1. Si: the Si(001) surface with 3 N and 2 O added, structure fd2250: PBEsol energy relative to the initial configuration -4.64 eV